Simulation summary

| formula | system | method | remark | result |
|---|---|---|---|---|
| clean aluminum (111) surface | ordered monolayer of the phosphonic acid C11H25O3P (R-PO(OH)2 → RPO3H* + ½ H2, R = undecyl), 4.84 molecules/nm², 1 per cell | rev-vdW-DF2 | - | number of gauche defects in the chains 0 per cell; ⟨N_bonds⟩ (molecule–surface) 2 per molecule; average adsorbate–substrate bond length d(O–Al) 1.96 Å |
| clean GaN(101̄0) surface | ordered monolayer of the carboxylic acid C12H25NO2 (R-COOH → RCOO* + H*, R = 11-aminoundecyl, H* on a surface anion), 4.06 molecules/nm², 2 per cell | rev-vdW-DF2 | - | number of gauche defects in the chains 0 per cell; ⟨N_bonds⟩ (molecule–surface) 1.5 per molecule; average adsorbate–substrate bond length d(O–Ga) 1.96 Å |
| uncoated hexagonal La₂O₃ (0001) | ordered monolayer of the sulfonic acid C18H38O3S (R-SO3H → RSO3* + H*, R = octadecyl, H* on a surface anion), 2.99 molecules/nm², 2 per cell | rev-vdW-DF2 | includes a rearrangement of the surface | number of gauche defects in the chains 0 per cell; ⟨N_bonds⟩ (molecule–surface) 4.5 per molecule; average adsorbate–substrate bond length d(O–La) 2.85 Å |
| clean RuAl(110) surface | ordered monolayer of the sulfonic acid C4H10O3S (R-SO3H → RSO3* + ½ H2, R = butyl), 3.99 molecules/nm², 1 per cell | rev-vdW-DF2 | r2SCAN+rVV10's magnetism here may be an artefact | number of gauche defects in the chains 0 per cell; ⟨N_bonds⟩ (molecule–surface) 2 per molecule; average adsorbate–substrate bond length d(O–Ru) 2.14 Å |